crystal, space group, system, functional, remark, result, lab value
orthorhombic Mo₅Ti, Cmmm, at the lattice parameters of HfMo₅, r²SCAN, -, density of electronic states g(E) within roughly 0.2 eV on either side of the Fermi level 0.471 states/eV per atom; G_Hill 92.47 GPa; VRH Young's modulus 240.3 GPa; Poisson's ratio (Voigt–Reuss–Hill average) 0.299; aggregate compressional wave velocity VP 6.011 km s⁻¹; polycrystalline transverse sound velocity 3.216 km s⁻¹, -
tetragonal Pd₃V₂Zn, P4/mmm, -, SOGGA11, -, density of electronic states g(E) within roughly 0.2 eV on either side of the Fermi level 0.803 states/eV per atom, -
α-Hg, R-3m, -, HSE03, -, density of electronic states g(E) within roughly 0.2 eV on either side of the Fermi level 0.292 states/eV per atom; C11 29.60 GPa; C12 19.49 GPa; C13 20.72 GPa; C33 16.94 GPa; C44 9.56 GPa, "C11 = 36 GPa (rhombohedral, single crystal, 83 K), C12 = 28.9 GPa (rhombohedral, single crystal, 83 K, adiabatic), C13 = 30.3 GPa (trigonal, single crystal, solid mercury), C33 = 50.5 GPa (rhombohedral, single crystal, 83 K, adiabatic), C44 = 12.9 GPa (trigonal, single crystal, solid mercury)"
orthorhombic Mo₃Pt₅, Pmm2, -, r2SCAN+D3(BJ)+SOC, -, density of electronic states g(E) within roughly 0.2 eV on either side of the Fermi level 0.822 states/eV per atom, -
B2 TiRu, Pm-3m, -1.5% uniaxial strain along [111], v2-sregTM, -, density of electronic states g(E) within roughly 0.2 eV on either side of the Fermi level 0.244 states/eV per atom; average Fermi velocity 7.198 10⁵ m/s, -
hexagonal AlGaZr₆, P6̄m2, -, r²SCAN, -, density of electronic states g(E) within roughly 0.2 eV on either side of the Fermi level 0.795 states/eV per atom, -
tetragonal Mn₂NbNi₄Ta, P4/mmm, -0.5% strain applied along the [001] axis, r²SCAN, -, density of electronic states g(E) within roughly 0.2 eV on either side of the Fermi level 0.665 states/eV per atom; spin polarization P close to the Fermi level -52.81 %; largest single-site spin moment (m_max) 3.062 Bohr magnetons; strain energy 0.220 meV/atom; uniaxial tensile stress (negative in compression) -0.986 GPa, -
Pt3SSe2Te3, P3m1, -, LAK, -, density of electronic states g(E) within roughly 0.2 eV on either side of the Fermi level 0.241 states/eV per atom, -
cubic MgNbNi₂, Fm3̄m, -, r²SCAN, doubtful, density of electronic states g(E) within roughly 0.2 eV on either side of the Fermi level 0.936 states/eV per atom; C44 73.86 GPa, -
trigonal Al₃Ni₂, P3̄m1, at the lattice parameters of Rh₂Al₃, TM, -, density of electronic states g(E) within roughly 0.2 eV on either side of the Fermi level 0.290 states/eV per atom, -
rhombohedral Cu₅Sn, R32, -, PBEsol, -, density of electronic states g(E) within roughly 0.2 eV on either side of the Fermi level 0.279 states/eV per atom, -
orthorhombic Co₄Fe₄NiPt, Amm2, -, v2-sregTM, -, density of electronic states g(E) within roughly 0.2 eV on either side of the Fermi level 0.814 states/eV per atom; spin polarization P close to the Fermi level -59.59 %; largest single-site spin moment (m_max) 2.754 Bohr magnetons, -
tetragonal BaO₆SrTa₂, P4/mmm, -, r2SCAN+rVV10, -, density of electronic states g(E) within roughly 0.2 eV on either side of the Fermi level 0.244 states/eV per atom, -
orthorhombic AgGePd₂Si₂Y₃, Amm2, +1% strain applied along the [100] axis, r²SCAN, -, density of electronic states g(E) within roughly 0.2 eV on either side of the Fermi level 0.529 states/eV per atom; strain energy 0.591 meV/atom; uniaxial tensile stress (negative in compression) 0.924 GPa, -
cubic CrMnTa₂, Fm3̄m, -, SCAN+rVV10, -, density of electronic states g(E) within roughly 0.2 eV on either side of the Fermi level 0.792 states/eV per atom; average Fermi velocity 4.079 10⁵ m/s, -
tetragonal CuMo₈, I4/mmm, at the lattice parameters of TiMo₈, LDA, -, density of electronic states g(E) within roughly 0.2 eV on either side of the Fermi level 0.810 states/eV per atom, -
orthorhombic La₂NiZn₃, Pmm2, -, optB86b-vdW+U+SOC, -, density of electronic states g(E) within roughly 0.2 eV on either side of the Fermi level 0.820 states/eV per atom, -
Cr, Pm-3n, -, MS-PBEl, -, density of electronic states g(E) within roughly 0.2 eV on either side of the Fermi level 0.546 states/eV per atom, -
In2AlP3, C2/m, +1.5% biaxial strain in the (001) plane, r²SCAN, -, density of electronic states g(E) within roughly 0.2 eV on either side of the Fermi level 0.307 states/eV per atom; strain energy 3.020 meV/atom; mean in-plane stress σ∥ (positive = tensile) 1.563 GPa, -
orthorhombic Co₅MoTaW, Amm2, -, PBEsol, -, density of electronic states g(E) within roughly 0.2 eV on either side of the Fermi level 1.028 states/eV per atom; spin polarization P close to the Fermi level 7.45 %; G_Hill 107.4 GPa; VRH Young's modulus 285.0 GPa; largest single-site spin moment (m_max) 0.508 Bohr magnetons; Poisson's ratio (Voigt–Reuss–Hill average) 0.326, -
cubic Ca₆Cd₂N, Fm3̄m, +0.5% equibiaxial strain in (111), PBEsol, -, density of electronic states g(E) within roughly 0.2 eV on either side of the Fermi level 0.841 states/eV per atom; strain energy 0.301 meV/atom; mean in-plane stress σ∥ (positive = tensile) 0.356 GPa, -
PuOs2, Fd-3m, -, optB88-vdW+SOC, -, density of electronic states g(E) within roughly 0.2 eV on either side of the Fermi level 1.963 states/eV per atom; largest single-site spin moment (m_max) 4.133 Bohr magnetons; max. abs. orbital moment on a single atom 2.253 Bohr magnetons, -
cubic CoMoTi₂, Fm3̄m, -, LAK, -, density of electronic states g(E) within roughly 0.2 eV on either side of the Fermi level 0.894 states/eV per atom; average Fermi velocity 3.359 10⁵ m/s, -
tetragonal Fe₄RuTi₅, P4/mmm, -, MGGAC, -, density of electronic states g(E) within roughly 0.2 eV on either side of the Fermi level 0.178 states/eV per atom, -